{"compound": "CoBaO2", "space_group": "P3121", "method": "r²SCAN+U and HSE06", "remark": "signs depend on the cell's orientation", "piezoelectric coefficient e11 [C/m²]": 0.55, "piezoelectric coefficient e14 [C/m²]": 0.12}
{"compound": "GaInZnSe3S", "space_group": "P1", "method": "r²SCAN+rVV10 and r²SCAN", "remark": "signs depend on the cell's orientation", "piezoelectric coefficient e31 [C/m²]": 0.04, "piezoelectric coefficient e32 [C/m²]": -0.07, "piezoelectric coefficient e33 [C/m²]": -0.01, "piezoelectric coefficient e34 [C/m²]": 0.02, "piezoelectric coefficient e35 [C/m²]": 0.01, "piezoelectric coefficient e36 [C/m²]": 0.23}
{"compound": "Ca4DyO10B3", "space_group": "Cm", "method": "DFT-r2SCAN", "remark": "signs depend on the cell's orientation", "piezoelectric coefficient e11 [C/m²]": 0.25, "piezoelectric coefficient e12 [C/m²]": 0.48, "piezoelectric coefficient e13 [C/m²]": -0.19, "piezoelectric coefficient e15 [C/m²]": 0.24, "piezoelectric coefficient e24 [C/m²]": 0.26, "piezoelectric coefficient e26 [C/m²]": 0.62}
{"compound": "InScSeS", "space_group": "R3m", "method": "DFT-r2SCAN", "remark": "signs depend on the cell's orientation", "piezoelectric coefficient e15 [C/m²]": 0.61, "piezoelectric coefficient e22 [C/m²]": -0.05, "piezoelectric coefficient e31 [C/m²]": 1.64, "piezoelectric coefficient e33 [C/m²]": 3.66}